compound, case, theory, remark, quadrupole coupling constant C_Q of ¹¹⁵In [MHz]
reduced-density amorphous InGaZnO₄ (ρ = 5.24 g cm⁻³), "In atom (bonded to 5 O at 2.06 to 2.23 Å), no defects, quench #4", HSE06 on r²SCAN geometries, "such values missed their lab check, which had only other elements; a learned potential made the glass", -164